DFT (r2SCAN) run on ZrRhCuIn (space group F-43m, no. 216), (110) surface plane, 4.5 Å thick finished: E_surf = 1.54 J/m2
hybrid DFT (HSE06) run on Hf2Nb2CN3 (space group P2/m, no. 10), (110) surface plane, 8.0 Å thick finished: electron work function = 3.70 eV